First-principles data

We ran r2SCAN+rVV10 on GaPTeS3 (P1) and found that its electron band mass is 0.75 m0.